First-principles data

Q: What does WC give for KLaZr2Se6 (space group P4/mmm)?
A: The computed energy band gap is 0.00 eV.

Task: estimate the HSE06 result for tetragonal Hf₂ZrSiO₈ (space group I4̄m2) ((001) biaxial strain, ε_∥ = +1.5%, ε_⊥ = 0).
Answer: computed energy band gap 5.93 eV

Task: estimate the revTPSS result for monoclinic SnSi₂O₆ (space group C2) (-0.8% (001) biaxial strain).
Answer: computed energy band gap 3.37 eV

Q: What does PBE0@PBE give for tetragonal ordered W₀.₅Mo₀.₅O₃ (space group P4mm) (at 1.5 GPa)?
A: The computed energy band gap is 2.42 eV.

Task: estimate the HSEsol result for rhombohedral MoSTe (space group R3m) ((0001) biaxial strain, ε_∥ = +2.4%, ε_⊥ = 0).
Answer: computed energy band gap 0.76 eV

Q: What does HSE06 give for rhombohedral BaTiO₃?
A: The computed energy band gap is 3.83 eV.
Experimentally, BaTiO3 (P4mm) has a band gap of 3.23 eV.

Q: What does WC give for α-LiAlO₂ (-0.5% (0001) biaxial strain)?
A: The computed energy band gap is 6.52 eV.

Task: estimate the PBE0 result for Cu2O (space group Pn-3m) (+2% biaxial strain in the (111) plane).
Answer: computed energy band gap 2.68 eV
In experiments on unstrained Cu2O (Pn-3m), the band gap is 2.17 eV (yellow exciton series).

Task: estimate the PBE result for tetragonal NbO₂ (space group P4₂/mnm) (at the lattice parameters of VO₂).
Answer: computed energy band gap 0.00 eV
Measurements on unstrained NbO2 (I41/a) find a band gap of 0.88 eV.

Task: estimate the HSE06 result for trigonal ordered Sc₀.₂₅Al₀.₇₅N (space group P3m1).
Answer: computed energy band gap 4.30 eV

Q: What does HSE06@PBE give for cubic Si₃C₅ (space group P4̄3m) ((001) biaxial strain, ε_∥ = -2.25%, ε_⊥ = 0)?
A: The computed energy band gap is 2.12 eV.

Task: estimate the HSE06 result for In4SbP3 (space group P-43m).
Answer: computed energy band gap 0.65 eV